Simulation summary

Q: What does r²SCAN+rVV10 give for an antiparallel bilayer of HfS2 on GaS midway between AbbA BaC and AbbA CbA stacking (sites lettered from the bottom, anions in capitals, strained to a common lattice) (remark: not checked against measurements)?
A: The energy with respect to the AbbA BaC stacking configuration is 7.88 meV per unit cell, the interlayer spacing d (between the facing atomic planes) is 3.222 Å and the electrostatic potential offset between vacuum plateaus (top minus bottom) is -36.3 mV.

Q: What does r²SCAN+rVV10 give for an antiparallel bilayer of PtS2 on GaS with its upper layer shifted 7/12 of the cell's long diagonal from AbbA AcB stacking (sites lettered from the bottom, anions in capitals, strained to a common lattice, AbbA BaC is at 1/3) (remark: not checked against measurements)?
A: The energy with respect to the AbbA BaC stacking configuration is 8.51 meV per unit cell, the interlayer spacing d (between the facing atomic planes) is 3.133 Å and the electrostatic potential offset between vacuum plateaus (top minus bottom) is -155.6 mV.

Q: What does rev-vdW-DF2 give for an antiparallel bilayer of SnSe2 on GaSe midway between AbbA BaC and AbbA CbA stacking (sites lettered from the bottom, anions in capitals, strained to a common lattice) (remark: not checked against measurements; sensitive to the choice of valence shells)?
A: The energy with respect to the AbbA BaC stacking configuration is 12.24 meV per unit cell and the interlayer spacing d (between the facing atomic planes) is 3.235 Å.

Task: estimate the LDA result for an AbbA AcB-stacked antiparallel heterobilayer of SnS2 on GaSe (sites lettered from the bottom, anions in capitals, strained to a common lattice) (remark: not checked against measurements).
Answer: energy with respect to the AbbA BaC stacking configuration 68.04 meV per unit cell, interlayer spacing d (between the facing atomic planes) 3.734 Å and electrostatic potential offset between vacuum plateaus (top minus bottom) -26.4 mV

Task: estimate the r²SCAN+rVV10 result for an antiparallel bilayer of SnS2 on GaS midway between AbbA BaC and AbbA CbA stacking (sites lettered from the bottom, anions in capitals, strained to a common lattice) (remark: not checked against measurements).
Answer: energy with respect to the AbbA BaC stacking configuration 14.68 meV per unit cell, interlayer spacing d (between the facing atomic planes) 3.253 Å and electrostatic potential offset between vacuum plateaus (top minus bottom) -19.7 mV

Task: estimate the rev-vdW-DF2 result for a vdW heterojunction of 1L HfSe2 on 1L GaSe with antiparallel AbbA-CbA stacking order (sites lettered from the bottom, anions in capitals, strained to a common lattice) (remark: not checked against measurements; sensitive to the choice of valence shells).
Answer: energy with respect to the AbbA BaC stacking configuration -18.15 meV per unit cell and interlayer spacing d (between the facing atomic planes) 3.084 Å

Task: estimate the r²SCAN+rVV10 result for an antiparallel bilayer of CdBr2 on InSe midway between AbbA BaC and AbbA CbA stacking (sites lettered from the bottom, anions in capitals, strained to a common lattice) (remark: not checked against measurements).
Answer: energy with respect to the AbbA BaC stacking configuration 16.18 meV per unit cell, interlayer spacing d (between the facing atomic planes) 3.303 Å and electrostatic potential offset between vacuum plateaus (top minus bottom) 59.7 mV

Task: estimate the LDA result for an antiparallel bilayer of CdI2-type PbCl2 on InSe midway between AbbA BaC and AbbA CbA stacking (sites lettered from the bottom, anions in capitals, strained to a common lattice) (remark: not checked against measurements).
Answer: energy with respect to the AbbA BaC stacking configuration 19.01 meV per unit cell, interlayer spacing d (between the facing atomic planes) 2.961 Å and electrostatic potential offset between vacuum plateaus (top minus bottom) 69.1 mV

Task: estimate the optB86b-vdW result for an antiparallel bilayer of CdI2-type CaCl2 on InSe midway between AbbA BaC and AbbA CbA stacking (sites lettered from the bottom, anions in capitals, strained to a common lattice) (remark: not checked against measurements; sensitive to the choice of valence shells).
Answer: energy with respect to the AbbA BaC stacking configuration 18.41 meV per unit cell and interlayer spacing d (between the facing atomic planes) 3.180 Å

Task: estimate the rev-vdW-DF2 result for a vdW heterojunction of 1L ZrS2 on 1L GaSe with antiparallel AbbA-CbA stacking order (sites lettered from the bottom, anions in capitals, strained to a common lattice) (remark: not checked against measurements; sensitive to the choice of valence shells).
Answer: energy with respect to the AbbA BaC stacking configuration -16.34 meV per unit cell and interlayer spacing d (between the facing atomic planes) 3.032 Å